Computed values

## BaTiO3 [P21/m], (001) surface, 6.3 Å film
vdW-DF results
ionisation energy: 4.86 eV

## Pb2SnSSe2 [Imm2], (100) surface, 8.5 Å film
DFT-LDA results
ionisation energy: 4.69 eV

## indium fluoride (In2F3) [C2/m], (010)-oriented surface, d_slab = 4.3 Å
DFT (PBEsol) results
ionisation energy: 5.67 eV

## TiS2I2, vanadium-on-Ti substitution in a sheet, 1 out of 8
HISS results
ionisation energy: 6.72 eV

## MgSnGe2O6 [R3], sheet, 1 layer
HSE06 hybrid DFT results
remark: doubtful
ionisation energy: 6.55 eV

## calcium bismuth fluoride (Ca2BiF) [P2_1/c], (001)-oriented surface, d_slab = 10.3 Å
r2SCAN meta-GGA results
ionisation energy: 4.22 eV

## Ca2ZnNAs [P2_1/m], (010)-oriented surface, d_slab = 3.8 Å
r2SCAN meta-GGA results
ionisation energy: 2.86 eV

## MgH2OCl2 [Pnma], (001)-oriented surface, d_slab = 5.6 Å
HSE12 results
ionisation energy: 7.08 eV

## B4P2AsSb [R3m], (11-20)-oriented surface, d_slab = 8.4 Å
r2SCAN meta-GGA results
ionisation energy: 5.22 eV

## InAl3PAs3 [P3m1], (11-20)-oriented surface, d_slab = 4.0 Å
DFT-LDA results
ionisation energy: 5.75 eV

## Hg4ZnSe4Te [Imm2], (100) surface, 8.6 Å film
HSE06 hybrid DFT results
ionisation energy: 5.80 eV

## Rb4Au2O [C2/m], (010) surface, 10.8 Å film
DFT (PBEsol) results
ionisation energy: 2.78 eV

## dibarium germanate [I4/mmm], (001)-oriented surface, d_slab = 12.9 Å
DFT (PBEsol) results
ionisation energy: 3.14 eV

## RbAlSbH [R3m], (11-20)-oriented surface, d_slab = 4.4 Å
TASK results
ionisation energy: 3.70 eV

## Zn2GeTe4 [I-42m], (101)-oriented surface, d_slab = 5.3 Å
DFT (PBEsol) results
ionisation energy: 5.25 eV

## potassium cadmium oxide (K2CdO2) [Pbcn], (010)-oriented surface, d_slab = 6.1 Å
r2SCAN meta-GGA results
remark: doubtful: the cells may differ in a second way, such as a distortion that only some of them made, so their differences needn't come from the stated change
ionisation energy: 2.56 eV

## potassium palladium hydride (KPdH) [Cmcm], (100)-oriented surface, d_slab = 10.9 Å
DFT-LDA results
ionisation energy: 3.41 eV

## TiGeO4 [C2/m], (110)-oriented surface, d_slab = 3.5 Å
r2SCAN+D3(BJ) results
ionisation energy: 8.08 eV

## indium gallium arsenide (In4GaAs5) [I-4], (100)-oriented surface, d_slab = 14.2 Å
r2SCAN meta-GGA results
ionisation energy: 4.80 eV

## Y5SbBi4 [Immm], (100)-oriented surface, d_slab = 4.4 Å
r2SCAN meta-GGA results
ionisation energy: 4.40 eV

## InGa5Se5S [Cm], two-dimensional (2D) nanosheet, N = 2 layers
HISS results
remark: doubtful
ionisation energy: 6.24 eV

## BaAgBi [P4/nmm], (100) surface, 10.0 Å film
DFT-LDA results
ionisation energy: 2.98 eV

## BeHgS2 [R3m], (11-20) surface, 7.5 Å film
r2SCAN+D4 results
ionisation energy: 6.12 eV

## PdCl2, neutral Pd-on-Cl antisite in a sheet, 36-atom cell
r2SCAN+rVV10 results
remark: doubtful
ionisation energy: 6.40 eV

## KLi2AsBr6 [R-3], (11-20)-oriented surface, d_slab = 10.0 Å
PBEsol+D3 results
ionisation energy: 6.52 eV

## CaZnAs [C2/m], (010) surface, 4.2 Å film
DFT (PBEsol) results
ionisation energy: 3.12 eV

## AuCuGa2O4 [P-6m2], (11-20) surface, 7.5 Å film
r2SCAN meta-GGA results
ionisation energy: 4.70 eV

## Pb4S3Se [Pmmn], (001)-oriented surface, d_slab = 16.8 Å
HSE06 hybrid DFT results
ionisation energy: 4.94 eV

## potassium sodium vanadium oxide (KNa2VO4) [I-42m], (100)-oriented surface, d_slab = 11.5 Å
vdW-DF-cx results
ionisation energy: 5.81 eV

## ThNAt [P4/nmm], two-dimensional (2D) nanosheet, N = 3 layers
rVV10 results
ionisation energy: 5.66 eV

## SrCuBi [P-6m2], (11-20) surface, 4.5 Å film
r2SCAN+rVV10+SOC results
ionisation energy: 3.30 eV

## sodium niobium selenide (Na3NbSe4) [I-43m], (001)-oriented surface, d_slab = 7.4 Å
DFT (PBEsol) results
ionisation energy: 5.97 eV